With PBE+D3(BJ), we obtain for zincblende InAs (+2.25% [001]/[110] shear strain) an energy relative to the unstrained cell of 1.468 meV/atom and a shear stress of 0.750 GPa.
Calculations on Sr2ZrTiO6 (P4/mmm) with r2SCAN yield a mean electron effective mass of 0.68 m_e.
Calculations on Ni6MgAlC2 (P4/mmm) (at 15 GPa) with PBE yield a volume of 10.2 Å³/atom.
Calculations on CuAu-ordered InGaSb2 with r²SCAN+rVV10+SOC yield a volume of 31.5 Å³/atom.